Q: What does r2SCAN ΔSCF on r2SCAN+rVV10 geometries give for a C atom (bonded to H and 2 C; one of 5 alike) of intact adsorbed benzaldehyde on dried amorphous SiO2, with strained, exposed Si and 1.4 free OH per nm² (coverage 0.69 per nm²) (remark: not checked against measurements; one small patch, and a learned potential made the glass; the surface is metastable, as it has a lower form; at best metastable, as a reacted form is lower; less sure, as electrons probably drifted into a level that the hole pulls down)?
A: The core-level C 1s binding-energy shift (relative to C bonded to H and 2 C in gaseous benzaldehyde, 1.39 and 1.39 Å from its heavy neighbours) is 0.47 eV and the final-state (screening) part of the C 1s shift (relative to C bonded to H and 2 C in gaseous benzaldehyde, 1.39 and 1.39 Å from its heavy neighbours) is -0.80 eV.

Task: estimate the PBEsol ΔSCF on r2SCAN+rVV10 geometries result for a C atom (in C8H10O2Ru; bonded to 2 H, C and Ru; one of 2 alike) of reacted tricarbonyl(2,3-dimethylbutadiene)ruthenium (split into C8H10O2Ru (on Mo and O) and CO (on Mo)) on Mo(110) slab with a p(2×1) array of O adatoms in threefold-coordinated hollows (½ monolayer) (areal coverage of 0.89 per square nanometer) (remark: not checked against measurements; other products may be lower).
Answer: core-level C 1s binding-energy shift (relative to C bonded to 2 H, C and Ru in gaseous Ru(dmbd)(CO)3, after adding the adsorbate-free surface's work function) -0.83 eV